Simulation summary

At the Stillinger-Weber (force field) level, Zn2Cd2SSeTe2 in P-4 (2 + 2 superlattice) shows a G_Hill of 29.03 GPa, a polycrystalline Young's modulus (Hill) of 75.37 GPa, a Poisson's ratio (Voigt–Reuss–Hill average) of 0.298, an isotropic aggregate V_P of 4.284 km s⁻¹, a polycrystalline shear wave velocity of 2.297 km s⁻¹ and an elastic-constant Debye temperature T_D of 253.8 K.